1. InGaZnO$_4$ (amorphous, low density, 5.24 g/cm³), O atom (bonded to 1 Ga and 3 Zn; 3.07 Å from the defect) at an O vacancy holding one H (charge +1; as H on metal; the missing O was bonded to 1 Ga and 2 Zn; nearest metals Ga at 1.6 Å, Zn at 2.0 Å, Zn at 2.1 Å, Zn at 3.4 Å and Ga at 3.6 Å): HSE06 on r²SCAN geometries (remark: such values missed their lab check; a learned potential made the glass) ¹⁷O quadrupole coupling constant (C_Q) -1.61 MHz
2. SiO$_2$(101) (α-cristobalite, single SiOH: 4.9 nm⁻²), surface O atom (bonded to Si, and to Si of the adsorbate; 0.3 Å below the adsorbate-free surface's top heavy atom) beside the adsorbed product of the step O-Si(nPr)Cl2* + H → O-Si(nPr)Cl* + HCl (earlier: Si(nPr)Cl3 binds at O-H and loses Cl as HCl), 0.61 nm⁻² coverage: PBEsol ΔSCF on r²SCAN+rVV10 geometries (remark: its lab check passed, but had no case like this; the product may have lower forms) BE(O 1s) relative to E$_{vac}$ of the surface prior to adsorption (single-line experimental calibration) 537.82 eV, O 1s chemical shift referenced to the substrate's own O 1s line -0.12 eV